Simulation summary

Within rev-vdW-DF2, the neutral thallium vacancy (VTl) in TlCuSe (space group P4/nmm) (24-atom cell, chemical potentials of the pure elements) is found to have a ΔE_f of 0.49 eV.
Within SevenNet-0 (machine-learned potential), MnPt2Cu6(100) (space group C2/m) (10.5 Å thick film) (remark: not the ground state) is found to have a surface energy of 1.34 J/m².
Within GGA-PBEsol, Cd6NiPtAu4 (space group I4/mmm) is found to have an average volume per atom of 17.4 Å^3/atom.
Sc6HfZrO12 (space group Pm) was studied in r²SCAN, where its enthalpy of formation equals -3.68 eV atom⁻¹.
Within LDA, the (111) surface of Mn3Ir (space group Pm-3m) (8.2 Å film) (remark: doubtful) is found to have a maximum local spin moment of 0.000 μ_B.
F substituting for O (next to 2 Ti) in Ba3Ti2PbO9 (space group P-3m1) (1 in 18) was studied in GGA-PBEsol, where its energy of substitution equals -0.93 eV.
K2Ag2GeSe4(010) (space group Fddd) (10.2 Å thick film) was studied in HSE06, where its calculated minimum vertical band gap equals 2.444 eV.
Within HSE06, the (110) surface of Au8Ag3Ga2 (space group Cmmm) (13.9 Å film) is found to have a calculated bandgap energy of 0.00 eV.